{"formula": "BaPb2Te3", "sg": "P-3m1", "xc": "HSE06", "remark": "without LO-TO splitting", "maximum zone-center phonon frequency (no LO-TO splitting) [1/cm]": 121}
{"formula": "Bi2Te3-type In2Te3", "sg": "R-3m, rhombohedral", "case": "-2.4% strain applied along the [0001] axis", "xc": "rVV10", "remark": "without LO-TO splitting", "maximum zone-center phonon frequency (no LO-TO splitting) [1/cm]": 131}